Simulation summary

Calculations on the band of the antisymmetric Mo-O stretch of O bonded to two Al and Mo (mixed with the skeletal bend at Al bonded to six O; 2 modes per cell) at the reacting site after the step O-H* + (O)2MoF4* → (O)3MoF3* + HF (earlier: MoF6 binds at O-H and loses F as HF, then the grafted group loses F as HF to another O-H) on OH-terminated α-Al2O3(0001) with 15.3 bridging OH nm⁻² (1.4 nm² cell) with GGA-PBEsol (remark: the product may have lower forms) yield a mean bond distance of the stretching bonds of 1.836 Å.
Calculations on Pt on C's site in C [Fd-3m] (charge +1, spin 1/2, about C3v symmetry, nucleus: C with 3 C at 1.50 Å and 1 Pt at 1.86 Å, with the most spin) with r²SCAN on HSE06 geometries yield a net spin within the atom's Voronoi cell of 0.359 electrons.
Calculations on AlN in the NaCl (B1) structure containing 8.33% gallium and 8.33% lutetium on the metal sites (stress-free, one quasi-random Al40Ga4Lu4N48 cell) with r²SCAN+rVV10 (remark: not checked against measurements) yield a lattice constant a of 4.128 Å.
Calculations on Ni on Ga's site at the Ga core of the Lomer edge dislocation in GaAs [F-43m] (Burgers vector 1/2⟨110⟩, line along ⟨110⟩, glide plane (001), core structure: 5/7 ring, one defect per 16.0 Å of line) with r²SCAN (remark: the crystal between the cell's cores is strongly sheared) yield a dNN(Ni), bulk, q = -1 of 2.35 Å, a Lowdin charge of Ni, bulk defect in charge state -1 of 0.81 e and a Hirshfeld moment on the Ni atom in the bulk crystal (q = -1) of 1.25 Bohr magnetons.